Simulation summary

| Crystal | System | Method | Remark | Result |
|---|---|---|---|---|
| gaseous BeF2⁻ | doublet, anion of: beryllium difluoride | ωB97X-D3(BJ) | the ion is at best metastable | beryllium–fluorine distance (centre to ligand) 1.441 Å; angle F-Be-F 132 ° |
| gaseous BeF2 | - | PBE0-D3(BJ) | - | Be-F bond distance, center to ligand 1.378 Å; partial charge on the central Be from IAO population analysis 1.74 e; central-atom Be charge from Bader charge analysis 1.76 e |